[a mean-field microkinetic model on rev-vdW-DF2 (worse than guessing on published processes)] thermal Ru ALD on the Ru(0001) surface with bis(cyclopentadienyl)ruthenium as precursor and O2 followed by NH3 as co-reactants, doses: 10 Pa for 2 s then 100 Pa for 10 s then 100 Pa for 10 s, with 5 s purges (remark: this model missed its lab check; the model has no sink for the precursor's carbon, so any that stays limits growth; self-limited growth; may be a numerical spike; the cycles swing, perhaps falsely, and their mean is taken): net GPC (Ru, 200 °C) = 0.39 atoms/nm²